Calculated properties

Within r2SCAN+rVV10, Mg2In2Se5 in P-3m1 (at 300 K) is found to have a lattice heat conductivity of 3.6 W/mK, an isotope-pure lattice thermal conductivity (LTC) of 3.6 W/mK, a lattice contribution to the thermal conductivity with 100 nm grains of 2.5 W/mK, a phonon thermal diffusivity of 2.3 mm²/s, a constant-volume heat capacity of 1.54 MJ/(m³ K) and a specific-heat-weighted anharmonic phonon linewidth in percent of frequency of 3.5.